Simulation summary

[HSE] RbCO2 (Pbam), neutral He interstitial, 32-atom cell, from the pure elements: formation enthalpy = 0.47 eV
[GGA-PBEsol] Au4In3Sb3 (P3m1), neutral Au vacancy (site 4 of 4), 30-atom cell, from the pure elements: formation enthalpy = 0.52 eV
[OFR2] Bi2S3 (P-1), neutral S vacancy (6-fold site), 30-atom cell, Bi-rich (remark: doubtful: it includes the strain energy of another functional's geometry): formation enthalpy = 1.46 eV
[GGA-PBEsol] Co2 La3 Sn7 (P2/m), neutral O interstitial defect, 24-atom supercell, referenced to the pure elements: formation enthalpy = -3.62 eV
[rMS-RPBEl] Sb1 Sc5 Te5 (P1̄), neutral Te monovacancy (site 2 of 3), 33-atom supercell, referenced to the pure elements (remark: doubtful: it includes the strain energy of another functional's geometry): formation enthalpy = 3.42 eV
[r²SCAN+rVV10] Cd1 Mg1 Te4 Zn2 (I4̄), neutral Cd monovacancy, 40-atom supercell, referenced to the pure elements (remark: doubtful): formation enthalpy = 2.92 eV
[GGA-PBEsol] Ca5 Mg1 (P4/mmm), neutral O interstitial defect, 24-atom supercell, Ca-rich conditions: formation enthalpy = -5.44 eV
[HSE] Ga1 Ge1 La1 Pd2 (P4/nmm), neutral C interstitial defect, 30-atom supercell, referenced to the pure elements (remark: doubtful: it includes the strain energy of another functional's geometry): formation enthalpy = 2.67 eV
[GGA-PBEsol] Au1 Cu4 Si1 (C2/m), neutral Cu antisite on the Au site, 24-atom supercell, referenced to the pure elements: formation enthalpy = 0.34 eV
[GGA-PBEsol] Ga1 La2 Pt1 (P2₁/m), neutral Ga monovacancy, 32-atom supercell, referenced to the pure elements: formation enthalpy = 1.31 eV
[mBEEF] Au4 In4 Sb1 Sn3 (P1), neutral Au monovacancy (next to 5 In and 3 Sn), 36-atom supercell, referenced to the pure elements (remark: doubtful: it includes the strain energy of another functional's geometry): formation enthalpy = 1.44 eV
[HSE] As6 B1 Ga1 In4 (P1), neutral As monovacancy (site 5 of 6), 36-atom supercell, referenced to the pure elements (remark: doubtful: it includes the strain energy of another functional's geometry): formation enthalpy = 1.90 eV
[SevenNet-l3i5 (machine-learned potential)] HfMn4Ga (F-43m), neutral Hf vacancy, 24-atom cell, from the pure elements: formation enthalpy = 3.05 eV
[GGA-PBEsol] LuGe2TaO8 (I-4), neutral O vacancy (site 2 of 2), 24-atom cell, from the pure elements: formation enthalpy = 3.65 eV
[r²SCAN] Co1 Cu1 Sn2 (P6̄m2), neutral Co monovacancy, 32-atom supercell, referenced to the pure elements: formation enthalpy = 0.12 eV
[SOGGA11] C2 Sb1 Sc4 Sn1 (P6̄m2), neutral Sc monovacancy (site 1 of 2), 32-atom supercell, referenced to the pure elements (remark: doubtful): formation enthalpy = 5.40 eV
[r²SCAN] In8 N5 P3 (Pm), neutral H interstitial defect, 32-atom supercell, referenced to the pure elements: formation enthalpy = 0.34 eV
[GGA-PBEsol] Ca4 Pd3 Rh1 (P4/mmm), neutral Pd antisite on the Rh site, 32-atom supercell, referenced to the pure elements: formation enthalpy = -0.79 eV
[DFT-LDA] ordered Sn₀.₂Ge₀.₄Si₀.₄ (Imm2), neutral Sn monovacancy (site 2 of 2), 30-atom supercell, referenced to the pure elements (remark: doubtful: it includes the strain energy of another functional's geometry): formation enthalpy = 3.11 eV
[GGA-PBEsol] Cd3 Pb4 S7 (Cm), neutral Cd monovacancy (site 3 of 3), 42-atom supercell, referenced to the pure elements: formation enthalpy = 2.20 eV
[DFT-LDA] Ag2 Si1 Te4 Zn1 (I4̄2m), neutral Ag monovacancy, 32-atom supercell, referenced to the pure elements (remark: doubtful: it includes the strain energy of another functional's geometry): formation enthalpy = 0.36 eV
[HSE] Hf1 N4 Ti2 (Cmcm), neutral N monovacancy (next to 4 Ti), 42-atom supercell, referenced to the pure elements (remark: doubtful: it includes the strain energy of another functional's geometry): formation enthalpy = 1.84 eV
[r²SCAN+SOC] Mo1 Si4 Ti1 W2 (Pmm2), neutral Ti monovacancy (next to 6 Si, 2 Ti and 4 W), 32-atom supercell, referenced to the pure elements: formation enthalpy = 2.18 eV
[GGA-PBEsol] Cl3 Co1, neutral Co monovacancy in a sheet, 32-atom supercell, Cl-rich conditions: formation enthalpy = 1.40 eV